Simulation summary

optB88-vdW run on HgZnS2 [Pna21], Cl substituting for S (site 1 of 2), 1 in 16 finished: calculated largest eigenvalue gap in the neighborhood of the Fermi level = 0.764 eV, calculated HOMO-LUMO gap = 0.000 eV
DFT (PBEsol) run on LuO2 [C2/m] finished: calculated largest eigenvalue gap in the neighborhood of the Fermi level = 3.661 eV, calculated HOMO-LUMO gap = 3.661 eV